Calculated properties

compound	symmetry	system	theory	remark	result
theta-Al2O3	C2/m, #12	aluminum-site vacancy, q = -2, S = 1/2, 4-fold coordinated Al site with a mean O–Al distance of 1.77 Å, approximate Cs symmetry	r2SCAN on HSE06 geometries	-	summed spin population Σρ(Al) -0.01 electrons; summed spin population Σρ(O) 1.01 electrons
4H-SiC	P6_3mc, #186	substitutional aluminum on the silicon site, 4H polytype, q = 0, S = 1/2, hexagonal Si site, near-C1 symmetry	HSE06 hybrid DFT	the cell is far too small for this state; sensitive to the k-mesh	summed spin population Σρ(Al) 0.01 electrons; summed spin population Σρ(C) 0.97 electrons; summed spin population Σρ(Si) 0.02 electrons
Si2N2O	Cmc21	Al on Si's site next to interstitial H, charge +1, spin 1/2, about C1 symmetry	r2SCAN on HSE06 geometries	-	summed spin population Σρ(Al) -0.01 electrons; summed spin population Σρ(H) 0.00 electrons; summed spin population Σρ(N) 0.91 electrons; summed spin population Σρ(O) 0.11 electrons; summed spin population Σρ(Si) -0.02 electrons
AlN	-	aluminum-site vacancy, q = 0, S = 3/2, approximately C_3v symmetry	PBEsol on HSE06 geometries	-	summed spin population Σρ(Al) 0.07 electrons; summed spin population Σρ(N) 2.93 electrons
Si	-	substitutional boron atom next to a substitutional aluminum atom, q = -1, S = 1/2, approximately C_3v symmetry	HSE06 hybrid DFT	probably depends on the cell's size	summed spin population Σρ(Al) 0.10 electrons; summed spin population Σρ(B) 0.25 electrons; summed spin population Σρ(Si) 0.64 electrons
monoclinic HfZrO4	Pc, #7	substitutional aluminum on the zirconium site, polar orthorhombic phase, Hf and Zr in alternate (001) planes, charge +1, spin 1, about C1 symmetry	DD-PBE0 on HSE06 geometries	a lower, rearranged state exists	summed spin population Σρ(Al) -0.01 electrons; summed spin population Σρ(Hf) -0.03 electrons; summed spin population Σρ(O) 2.06 electrons; summed spin population Σρ(Zr) -0.01 electrons
ZnO	-	zinc-site vacancy next to substitutional aluminum on the zinc site, +1 charge state, spin-1, near-Cs symmetry	r2SCAN on HSE06 geometries	-	summed spin population Σρ(Al) 0.00 electrons; summed spin population Σρ(O) 1.83 electrons; summed spin population Σρ(Zn) 0.17 electrons
monoclinic HfO2	P21/c	Al on Hf's site next to N on O's site, charge +1, spin 1/2, on the O site with 3 Hf at a mean 2.08 Å, about C1 symmetry	DD-PBE0 on HSE06 geometries	this charge is never the stable one	summed spin population Σρ(Al) 0.00 electrons; summed spin population Σρ(Hf) 0.00 electrons; summed spin population Σρ(N) 0.75 electrons; summed spin population Σρ(O) 0.25 electrons
GaN	-	native nitrogen interstitial next to substitutional aluminum on the gallium site, +1 charge state, spin-1, near-Cs symmetry	r2SCAN on HSE06 geometries	-	summed spin population Σρ(Al) 0.04 electrons; summed spin population Σρ(Ga) 0.12 electrons; summed spin population Σρ(N) 1.84 electrons
α-quartz SiO2	-	substitutional fluorine on the oxygen site next to substitutional aluminum on the silicon site, +1 charge state, S = 1/2, symmetry close to C1	r2SCAN on HSE06 geometries	HSE06, which gave the structure, may spread the hole too far	summed spin population Σρ(Al) -0.01 electrons; summed spin population Σρ(F) 0.00 electrons; summed spin population Σρ(O) 1.04 electrons; summed spin population Σρ(Si) -0.02 electrons
monoclinic InGaZnO4	P2/m, #10	native oxygen interstitial next to substitutional aluminum on the zinc site, row-wise ordering of Ga and Zn, pseudo-C1 defect with charge q = 0 and electron spin S = 1/2	HSE06 hybrid DFT	this charge is never the stable one	summed spin population Σρ(Al) -0.01 electrons; summed spin population Σρ(Ga) 0.00 electrons; summed spin population Σρ(In) 0.00 electrons; summed spin population Σρ(O) 1.00 electrons; summed spin population Σρ(Zn) 0.01 electrons